First-principles data

1. TiSiO₄ (space group No. 65), +1.6% biaxial strain in the (001) plane: GGA-PBE a-axis lattice constant 6.396 Å, unit-cell edge length b 6.462 Å, lattice parameter c 2.782 Å, ρ 4.042 g cm⁻³, mean nearest-neighbour (NN) spacing 1.851 Å, shortest Ti nearest-neighbour distance 1.926 Å
2. WMo₃S₄Se₄ (space group No. 8), +4.5% uniaxial strain along [001]: PBE+D3(BJ) a-axis lattice constant 25.38 Å, unit-cell edge length b 3.189 Å, lattice parameter c 5.810 Å, ρ 6.623 g cm⁻³, mean nearest-neighbour (NN) spacing 2.450 Å, shortest W nearest-neighbour distance 2.423 Å
3. TaPtS4 (space group P2/m), at 1 GPa: r2SCAN+D3(BJ) a-axis lattice constant 5.550 Å, unit-cell edge length b 3.498 Å, lattice parameter c 5.981 Å, ρ 7.212 g cm⁻³, mean nearest-neighbour (NN) spacing 2.418 Å, shortest Pt nearest-neighbour distance 2.414 Å
4. Sr₂NbTiO₆ (space group No. 123): DFT-LDA a-axis lattice constant 3.932 Å, lattice parameter c 7.851 Å, ρ 5.637 g cm⁻³, mean nearest-neighbour (NN) spacing 2.105 Å, shortest O nearest-neighbour distance 1.946 Å, longest center-to-vertex distance in the O coordination polyhedron 1.979 Å